Calculated properties

Task: estimate the AM05 result for Au4 Mg1 Pd4 (space group No. 139).
Answer: density of states within about 0.2 eV of the Fermi energy 0.411 states/eV per atom

Q: What does AM05 give for Co3 Cu1 In1 Sn1 (space group No. 156)?
A: The density of states within about 0.2 eV of the Fermi energy is 0.634 states/eV per atom.

Q: What does DFT-r2SCAN give for Cr1 Mn3 V2 (space group No. 166) (lattice fixed to that of Mo2CrMn3)?
A: The density of states within about 0.2 eV of the Fermi energy is 1.680 states/eV per atom.

Q: What does DFT (LDA) give for Ni5MgAs (space group P4/mmm)?
A: The density of states within about 0.2 eV of the Fermi energy is 0.905 states/eV per atom.

Q: What does rVV10 give for Nb1 Pt1 Ta1 Te6 (space group No. 8) (-1.5% biaxial strain parallel to (001))?
A: The density of states within about 0.2 eV of the Fermi energy is 0.241 states/eV per atom, the strain energy is 2.936 meV per atom and the ⟨σ∥⟩ (tension positive) is -1.189 GPa.

Task: estimate the PBEsol+SOC result for Ca1 H1 Mn1 P1 (space group No. 186) (lattice fixed to that of CaZnPH).
Answer: density of states within about 0.2 eV of the Fermi energy 0.568 states/eV per atom, largest local magnetic moment (spin contribution) 3.529 μ_B and largest absolute orbital contribution to an atom's magnetic moment 0.024 μ_B

Q: What does DFT-r2SCAN give for Al2 In3 P5 (space group No. 12) (-1.2% biaxial strain parallel to (001))?
A: The density of states within about 0.2 eV of the Fermi energy is 0.379 states/eV per atom, the strain energy is 3.146 meV per atom and the ⟨σ∥⟩ (tension positive) is -2.215 GPa.

Q: What does DFT-r2SCAN give for Au2 Co3 Mn2 N1 Ni1 (space group No. 42) (-1.5% biaxial strain parallel to (001))?
A: The density of states within about 0.2 eV of the Fermi energy is 0.548 states/eV per atom, the DOS spin polarization near EF is -24.75 %, the largest local magnetic moment (spin contribution) is 3.320 μ_B, the strain energy is 4.025 meV per atom and the ⟨σ∥⟩ (tension positive) is -3.867 GPa.

Q: What does DFT-r2SCAN give for Cu6InSn (space group P-6m2)?
A: The density of states within about 0.2 eV of the Fermi energy is 0.297 states/eV per atom.

Task: estimate the AM05 result for Ag3 Pt4 Sn1 (space group No. 139) (+1.2% biaxial strain parallel to (110)) (remark: doubtful: the k-mesh, or the interpolation on it, may be too coarse).
Answer: density of states within about 0.2 eV of the Fermi energy 0.362 states/eV per atom

Q: What does DFT-HSE06 give for Ir1 Rh1 Ru4 Si2 (space group No. 115)?
A: The density of states within about 0.2 eV of the Fermi energy is 0.669 states/eV per atom.

Q: What does DFT-PBEsol give for As4 Ca1 Ir4 La1 (space group No. 123) ((001) biaxial strain, ε∥ = +4.5%, ε⊥ = 0)?
A: The density of states within about 0.2 eV of the Fermi energy is 0.646 states/eV per atom, the strain energy is 67.59 meV per atom and the ⟨σ∥⟩ (tension positive) is 11.61 GPa.

Task: estimate the DFT-r2SCAN result for TaNbMo2 (space group Pmmm) (-2% biaxial strain in the (010) plane).
Answer: density of states within about 0.2 eV of the Fermi energy 0.657 states/eV per atom, average Fermi velocity 6.976 10⁵ m/s, strain energy 12.73 meV per atom and ⟨σ∥⟩ (tension positive) -6.323 GPa

Q: What does DFT-PBEsol give for C4 Cr1 Nb2 Ta1 (space group No. 12)?
A: The density of states within about 0.2 eV of the Fermi energy is 0.351 states/eV per atom, the DOS spin polarization near EF is -11.38 % and the largest local magnetic moment (spin contribution) is 1.660 μ_B.

Q: What does DFT-r2SCAN give for Ga1 In1 O6 Sc1 Ti1 (space group No. 146) (lattice fixed to that of ScInGaCrO6) (remark: doubtful)?
A: The density of states within about 0.2 eV of the Fermi energy is 0.156 states/eV per atom.

Q: What does DFT-r2SCAN give for Ag1 Sn1 (space group No. 221)?
A: The density of states within about 0.2 eV of the Fermi energy is 0.334 states/eV per atom and the average Fermi velocity is 12.80 10⁵ m/s.

Task: estimate the DFT-PBEsol result for Cs1 I6 V1 (space group No. 216).
Answer: density of states within about 0.2 eV of the Fermi energy 1.114 states/eV per atom, DOS spin polarization near EF 59.22 % and largest local magnetic moment (spin contribution) 0.922 μ_B

Q: What does DFT (LDA) give for PbSiGe2 (space group Pmm2) (-1.5% biaxial strain in the (001) plane)?
A: The density of states within about 0.2 eV of the Fermi energy is 0.134 states/eV per atom.

Task: estimate the DFT-r2SCAN result for D022 vanadium trialuminide.
Answer: density of states within about 0.2 eV of the Fermi energy 0.216 states/eV per atom and average Fermi velocity 2.118 10⁵ m/s

Task: estimate the PBEsol+U result for Al4 Au1 Gd1 Ge2 (space group No. 166).
Answer: density of states within about 0.2 eV of the Fermi energy 0.211 states/eV per atom, DOS spin polarization near EF 8.00 % and largest local magnetic moment (spin contribution) 6.935 μ_B

Task: estimate the DFT-HSE06 result for Co4Ga3Al (space group R-3m) (at 4.5 GPa).
Answer: density of states within about 0.2 eV of the Fermi energy 0.245 states/eV per atom

Task: estimate the DFT (LDA) result for Al3 Hf4 (space group No. 191) (+4.5% biaxial strain parallel to (0001)).
Answer: density of states within about 0.2 eV of the Fermi energy 0.443 states/eV per atom

Q: What does vdW-DF-cx give for Ag1 Ir2 Li1 O6 (space group No. 146) (uniaxial [11-20] strain of +1%)?
A: The density of states within about 0.2 eV of the Fermi energy is 0.635 states/eV per atom.

Q: What does DFT-r2SCAN give for C3 In4 (space group No. 166) (uniaxial [11-20] strain of +1.5%)?
A: The density of states within about 0.2 eV of the Fermi energy is 0.024 states/eV per atom, the strain energy is 1.786 meV per atom and the tension-positive uniaxial stress is 2.330 GPa.